According to r2SCAN meta-GGA, TiWO4 (Pc) has an average nearest-neighbor distance around Ti (CN = 7) of 2.060 Å.

At the GGA-PBE level, monoclinic HfTiO$_4$ (No. 7) shows an average nearest-neighbor distance around Ti (CN = 7) of 2.138 Å.